First-principles data

Task: estimate the r2SCAN meta-GGA result for scheelite-type ZnSrF4.
Answer: static k value 10.5

Task: estimate the r2SCAN meta-GGA result for Sn3HfO8 [#115] (-0.5% strain applied along the [001] axis).
Answer: static k value 9.5

Task: estimate the DFT (PBEsol) result for SrB2PtO6 [#148] (under biaxial strain of +1% in the (11-20) plane).
Answer: static k value 8.9

Task: estimate the DFT (PBEsol) result for Al5P3As2 [R3m].
Answer: static k value 10.9